DFT results

Formula & Space group & Theory & Calculated energy gap [eV] & lab value \\
\hline
MgZrHg6 & Fm-3m, cubic & DFT-PBEsol & 0.00 & - \\
Lu3Ru3GeAs2 & P-62m & DFT-r2SCAN & 0.00 & - \\
CsAgZrS3 & Cmcm, orthorhombic & DFT-HSE06 & 1.64 & - \\
PdAsP & C2, monoclinic & QSGW & 0.83 & PdAsP (phase not stated): band gap 0.45 eV \\